First-principles data

compound	case	functional	remark	result
the reaction SiH3Cl* → SiH2Cl* + H* on Si-terminated CoSi2(111) precovered with 6.3 CH2CHCH2 per nm²	1.12 nm² cell	harmonic transition-state theory on optB88-vdW//rev-vdW-DF2	the same calculation in rev-vdW-DF2 missed its lab check on clean surfaces' barriers; the barrier may be too high, as the path starts above the reactants' lowest state; the surface itself rearranges; the layer rearranges into a higher form than its reference, and a lower one may exist; the search may have missed a lower arrangement of the layer; a lower path may have been missed; DFT didn't follow the whole path	common logarithm of the reaction probability per surface collision from the gas phase at 300 °C, layer blocking not included -18.8
the reaction Ru(CH2CHCHCH2)(PhEt)* → Ru(PhEt)* + CH2CHCHCH2* on Ru(0001) precovered with 7.5 NH per nm²	1.59 nm² cell, PhEt: ethylbenzene	harmonic transition-state theory on r2SCAN+rVV10//rev-vdW-DF2	the same calculation in rev-vdW-DF2 missed its lab check on clean surfaces' barriers; the layer has a lower arrangement that the search missed; the barrier may be far too high, as the path may not begin at the reactant's lowest pose; a lower path may have been missed; only an estimate, as no saddle converged; may be too fast, as any rise to the separated fragments isn't counted	common logarithm of the reaction probability per surface collision from the gas phase at 300 °C, layer blocking not included -2.2
elementary step *H2O2 → 2 *OH on Ir(111) in the presence of 7.8 preadsorbed CO species per nm²	slab area 1.03 × 10⁻¹⁴ cm² per cell	harmonic transition-state theory on optB88-vdW//rev-vdW-DF2	the same calculation in rev-vdW-DF2 missed its lab check on clean surfaces' barriers; the layer rearranges into a higher form than its reference, and a lower one may exist; any barrier to entering the layer is left out	common logarithm of the reaction probability per surface collision from the gas phase at 300 °C, layer blocking not included -0.7
the reaction Rh(acac)(CO)2* → Rh(acac)(CO)* + CO* on Rh(211) precovered with 5.6 Al per nm²	1.78 nm² cell, acac: acetylacetonate	harmonic transition-state theory on RPBE//rev-vdW-DF2	may be too fast, as any rise to the separated fragments isn't counted	log10 γ at 300 °C, γ = reaction probability per gas-surface collision 0.0
fragmentation of adsorbed SiH3N(CH3)2 into adsorbed SiH2N(CH3)2 and one hydrogen adatom on the Si-terminated (111) face of C54 TiSi2 precovered with chlorine at an areal density of 10.3 atoms/nm²	slab area 1.36 × 10⁻¹⁴ cm² per cell	harmonic transition-state theory on r2SCAN+rVV10//rev-vdW-DF2	the same calculation in rev-vdW-DF2 missed its lab check on clean surfaces' barriers; the layer has a lower arrangement that the search missed; the surface itself rearranges; counts from the reactant's rearranged layer; the top may be too high, as its layer is in a higher form than the reactant's; may include a further rebuilding of the surface; may be too fast, as any rise to the separated fragments isn't counted	common logarithm of the reaction probability per surface collision from the gas phase at 300 °C, layer blocking not included -14.7
N2H4* dissociation to 2 NH2* on Mo(110) with 2.3 ethylcyclopentadienyl (EtCp) per nm²	slab area 1.75 × 10⁻¹⁴ cm² per cell	harmonic transition-state theory on RPBE//rev-vdW-DF2	any barrier to entering the layer is left out	common logarithm of the reaction probability per surface collision from the gas phase at 300 °C, layer blocking not included -10.6
reaction Pt(CH3)3(Cp)* → Pt(CH3)2(Cp)* + CH3* on Si-terminated PtSi(011) (axes b < a < c) precovered with 17.7 Pt per nm²	slab area 1.58 × 10⁻¹⁴ cm² per cell	harmonic transition-state theory on r2SCAN+rVV10//rev-vdW-DF2	the same calculation in rev-vdW-DF2 missed its lab check on clean surfaces' barriers; the barrier may be far too high, as the path may not begin at the reactant's lowest pose; may be too fast, as any rise to the separated fragments isn't counted	log10 γ at 300 °C, γ = reaction probability per gas-surface collision 0.0
the reaction Al(CH3)2Cl* → Al(CH3)2* + Cl* on Al-terminated γ-TiAl(110) precovered with 3.7 CH3CH(CH3)O per nm²	1.37 nm² cell	harmonic transition-state theory on rev-vdW-DF2	this method missed its lab check on clean surfaces' barriers; the layer rearranges into a higher form than its reference, and a lower one may exist; the search may have missed a lower arrangement of the layer; any barrier to entering the layer is left out; no saddle, as the path falls straight to the products; may be too fast, as any rise to the separated fragments isn't counted	common logarithm of the reaction probability per surface collision from the gas phase at 300 °C, layer blocking not included -5.5
surface reaction O2(ads) → 2 O(ads) on O-precovered tetragonal WSi2(112) (Si termination, 12.9 O/nm²)	slab area 1.24 × 10⁻¹⁴ cm² per cell	harmonic transition-state theory on optB88-vdW//rev-vdW-DF2	the same calculation in rev-vdW-DF2 missed its lab check on clean surfaces' barriers; the surface itself rearranges; the layer rearranges into a higher form than its reference, and a lower one may exist; may include a further rebuilding of the surface; any barrier to entering the layer is left out	common logarithm of the reaction probability per surface collision from the gas phase at 300 °C, layer blocking not included 0.0
reaction Al(CH3)3* → Al(CH3)2* + CH3* on Al-terminated RuAl(100) precovered with 3.1 (Cp) per nm²	slab area 1.61 × 10⁻¹⁴ cm² per cell	harmonic transition-state theory on RPBE//rev-vdW-DF2	the barrier may be far too high, as the path may not begin at the reactant's lowest pose	common logarithm of the reaction probability per surface collision from the gas phase at 300 °C, layer blocking not included -32.5
the reaction MoO2Br2* → MoOBr2* + O* on Si-terminated tetragonal MoSi2(112) precovered with 6.5 CH3 per nm²	1.24 nm² cell	harmonic transition-state theory on rev-vdW-DF2	this method missed its lab check on clean surfaces' barriers; the layer has a lower arrangement that the search missed; the saddle has no imaginary mode on a rigid slab; the surface itself rearranges; the layer rearranges into a higher form than its reference, and a lower one may exist; may include a further rebuilding of the surface; may be too fast, as any rise to the separated fragments isn't counted	common logarithm of the reaction probability per surface collision from the gas phase at 300 °C, layer blocking not included 0.0
the reaction SiCl4* → SiCl3* + Cl* on Si-terminated NiSi2(111) precovered with 8.7 Cl per nm²	1.15 nm² cell	harmonic transition-state theory on optB88-vdW//rev-vdW-DF2	the same calculation in rev-vdW-DF2 missed its lab check on clean surfaces' barriers; the barrier may be too high, as the path starts above the reactants' lowest state; the surface itself rearranges; the layer rearranges into a higher form than its reference, and a lower one may exist; the barrier may be too low, as DFT didn't follow the whole path; may be too fast, as any rise to the separated fragments isn't counted	common logarithm of the reaction probability per surface collision from the gas phase at 300 °C, layer blocking not included -24.5
transfer of one hydrogen atom from Si3H8* to the surface, leaving SiH3SiHSiH3*, on NiSi(111) (Ni/Si-terminated, 8.6 preadsorbed CO/nm²)	slab area 1.16 × 10⁻¹⁴ cm² per cell	harmonic transition-state theory on rev-vdW-DF2	this method missed its lab check on clean surfaces' barriers; the barrier may be too high, as the path starts above the reactants' lowest state; the surface itself rearranges; the layer rearranges into a higher form than its reference, and a lower one may exist	common logarithm of the reaction probability per surface collision from the gas phase at 300 °C, layer blocking not included -17.2
Cl transfer to the surface (SiH2Cl2* → SiH2Cl* + Cl*) on the Si-terminated Mo3Si(110) slab with a preadsorbed I layer of 5.9 atoms nm⁻²	slab area 1.35 × 10⁻¹⁴ cm² per cell	harmonic transition-state theory on r2SCAN+rVV10//rev-vdW-DF2	the same calculation in rev-vdW-DF2 missed its lab check on clean surfaces' barriers; the saddle has no imaginary mode on a rigid slab; the layer rearranges into a higher form than its reference, and a lower one may exist; any barrier to entering the layer is left out; DFT didn't follow the whole path	common logarithm of the reaction probability per surface collision from the gas phase at 300 °C, layer blocking not included -19.9
reaction Cu(iPr-amd)* → Cu(CH3CH(CH2)NC(CH3)NCH(CH3)CH3)* + H* on Al-terminated θ-CuAl2(001) precovered with 16.4 H per nm²	1.83 nm² cell, iPr-amd: N,N'-diisopropylacetamidinate	harmonic transition-state theory on rev-vdW-DF2	this method missed its lab check on clean surfaces' barriers; the surface itself rearranges; the layer rearranges into a higher form than its reference, and a lower one may exist; may include a further rebuilding of the surface; any barrier to entering the layer is left out; may be too fast, as any rise to the separated fragments isn't counted	common logarithm of the reaction probability per surface collision from the gas phase at 300 °C, layer blocking not included 0.0
Cl elimination from adsorbed SiH3Cl to adsorbed SiH3 on Si-terminated IrSi(011) (lattice axes b < a < c) carrying 19.1 Ir/nm²	slab area 1.57 × 10⁻¹⁴ cm² per cell	harmonic transition-state theory on optB88-vdW//rev-vdW-DF2	the same calculation in rev-vdW-DF2 missed its lab check on clean surfaces' barriers; the path may rise further; only an estimate, as no saddle converged; may be too fast, as any rise to the separated fragments isn't counted; a reactant or product has no intact minimum; further bonds break past the saddle	log10 γ at 300 °C, γ = reaction probability per gas-surface collision -0.2
C2H2* dissociating into CHC* and H* on Ru/Si-terminated RuSi (CsCl type) (110) precovered with 9.3 SiCl per square nanometre	slab area 0.97 × 10⁻¹⁴ cm² per cell	harmonic transition-state theory on r2SCAN+rVV10//rev-vdW-DF2	the same calculation in rev-vdW-DF2 missed its lab check on clean surfaces' barriers; the layer has a lower arrangement that the search missed; the surface itself rearranges; the layer rearranges into a lower form than its reference	common logarithm of the reaction probability per surface collision from the gas phase at 300 °C, layer blocking not included -6.1